single-layer WS₂ stacked on polar single-layer Al₂Se₃ with the α-In₂Se₃ structure, 2×2/√3×√3 interface, twist θ = 30°, polar sheet strained to commensurability, its P away from WS₂, contact on its CN = 6 side / optB86b-vdW (remark: not checked against measurements) / Ev(WS₂) − Ev(polar layer): 0.494 eV / WS₂ VBM with respect to the vacuum level below the polar layer: -4.032 eV / CB offset of WS₂ measured from the polar layer's CB edge: 0.933 eV / EC of WS₂ relative to E_vac on the polar-layer side of the stack: -2.136 eV
perovskite SrTiO₃ with 1 Ti replaced by Ge in a supercell of 4 formula units, single-domain P4/m phase at 0 K, strain fixed at the stress-free geometry, pseudocubic a ≤ b ≤ c / DFT (PBEsol) (remark: the same calculation in r2SCAN+rVV10 missed its lab check; omits the quantum motion that keeps real SrTiO3 non-polar) / average total (electronic + ionic) dielectric constant: 215 / static κ along the a axis: 257 / static permittivity εb: 257 / static dielectric constant along c: 130
amorphous InGaZnO₄ quenched at 3 K/ps, In atom (bonded to 6 O; 3.13 Å from the defect) at interstitial H (charge -1; as a hydroxyl; nearest metals Ga at 2.3 Å, Zn at 2.5 Å, Zn at 2.6 Å, In at 3.0 Å and Zn at 3.1 Å) / DFT (r2SCAN) (remark: not checked against measurements; a learned potential made the glass; it may ionize in a larger cell; metals trap two of the electrons, and in HSE06 such forms are almost never as stable as charge +1; without the cell's charged background, about 0.2 eV higher per unit of positive charge; with the core hole its sign may differ) / In 1s BE shift (initial state only) vs. mean In BE of the defect-free film: -0.14 eV / initial-state In 1s core-level shift (CLS) from the same atom's binding energy in the pristine structure: -0.39 eV
amorphous Ga₂O₃, Ga atom (bonded to 5 O; 2.41 Å from the defect) at interstitial H (charge -1; as a hydroxyl; nearest metals Ga at 2.4 Å, Ga at 2.4 Å, Ga at 2.8 Å, Ga at 3.2 Å and Ga at 3.4 Å) / LAK on r2SCAN geometries (remark: such values missed their lab check; a learned potential made the glass; metals trap two of the electrons, and in HSE06 such forms are almost never as stable as charge +1; includes a lasting rearrangement of the glass) / ⁷¹Ga quadrupole coupling constant (C_Q): 5.8 MHz
BPSG with an atomic ratio B:P:Si = 3:2:14 (modeled as Si₂₈B₆P₄O₇₅), reaction B-O + HF → B-F + H-O of one molecule with one B-O bond, single site picked for low TS energy, d(B–O) = 1.36 Å, attacked B coordination 3 O, leaving O coordination 1 B + 1 Si, ∠B–O–Si = 139° / r2SCAN+rVV10 (remark: the glass is a bond-switching model; the attacked bond doesn't fully break) / change in zero-point energy from the isolated gas molecule and empty glass to the transition state: -0.02 eV / zero-point energy correction to the reaction energy (relative to the free gas and the empty glass): 0.09 eV
amorphous In-Ga-Zn-O (In:Ga:Zn = 1:1:2), O atom (bonded to 2 Ga and 2 Zn at 1.87 to 2.03 Å), defect-free, melt-quenched sample 1 / HSE06 on r2SCAN geometries (remark: such values missed their lab check; a learned potential made the glass) / NQCC C_Q for ¹⁷O: 3.53 MHz
bare Cu(111), reaction HfCp(NMe2)3 → Hf(C5H5)(NMe2)2* + NMe2* (HfCp(NMe2)3 = (cyclopentadienyl)tris(dimethylamido)hafnium) at a full inhibitor layer of butyl(dimethylamino)dimethylsilane (bound by SiMe2(nBu)(NMe2) → SiC8H20N* + ½ H2; 1.3 per nm²), 1.48 nm² cell / optB88-vdW//r2SCAN+rVV10 (remark: not checked against measurements; the inhibitors move aside, over an unknown barrier) / saddle-point energy relative to the isolated reactants: 0.65 eV / activation energy from the adsorbed state: 1.80 eV / ΔETS = ETS(with inhibitor) − ETS(without inhibitor), best site on each surface: 1.05 eV / reaction energy from the separated reactants to the adsorbed products: 0.53 eV
Si₄O₅N₂ on Si(001), Si dangling bond (backed by three Si, a centre of the Pb family) near the interface, 0.9 Å into the Si from interface 1, total charge +1, reaction: among the atoms of Si-H + H in a bond of the channel, a step that breaks Si-H and Si-H and forms Si-Si and H-H / DFT (r2SCAN) (remark: one path at one site in one model; a more direct path may be much lower; a lower spin state wasn't relaxed; the same calculation in HSE06 missed its lab check) / forward activation energy: 1.21 eV